First-principles data

compound; symmetry; case; theory; result
Nb4N3H2; No. 164; -; DFT (r2SCAN); E_form -0.9 eV per atom
Pb2GaTaO6; No. 146; -; DFT-PBE; E_form -1.9 eV per atom
Na2MnSe2; No. 72; transition: Néel; PBE+U linear response; "Weiss temperature from linear-response exchange parameters -652 K; energy width of the spin-wave dispersion from a linear-response (LR) calculation 66 meV; magnon velocity v_m calculated by the linear-response method 29.9 km/s"
NaLiCrO4; No. 74; -; DFT (r2SCAN); calculated direct band gap 2.78 eV
SrCaSi; No. 62; -; DFT (r2SCAN); "mass per unit volume 2.85 g/cm³; E_hull (compound itself excluded from the hull) -19 meV per atom; crystal binding energy relative to isolated atoms 3.40 eV per atom"
TiNbVMo; No. 216; -; DFT-PBE; E_form 0.0 eV per atom
Ti2TaMnOs4; I4/mmm; -; DFT (r2SCAN); magnetic moment 0.5 μB/atom
BeMnF4; No. 62; -; r²SCAN+U; E_form -3.2 eV per atom
ZrFeH3; No. 63; -; DFT (r2SCAN); E_form -0.4 eV per atom
Be2As2O7; No. 8; -; r²SCAN+rVV10; "mass per unit volume 3.94 g/cm³; E_hull (compound itself excluded from the hull) 139 meV per atom; crystal binding energy relative to isolated atoms 4.88 eV per atom"
Na2NiOsO6; No. 14; -; PBE+U; "largest atom-resolved magnetic moment 1.72 Bohr magnetons; μ_0M_s 0.00 T; energy of the lowest non-ferromagnetic order relative to the ferromagnetic state -18 meV per magnetic atom"
La2NiMnO6; No. 194; -; r²SCAN+rVV10; E_form -2.5 eV per atom